| compound | space group | theory | remark | mixing energy relative to TiNbWAl and TiTaWAl in the F-43m structure [meV/atom] |
|---|---|---|---|---|
| Ti3Ta2NbW3Al3 | Imm2 | LAK | doubtful: it includes the strain energy of another functional's geometry | -0.215 |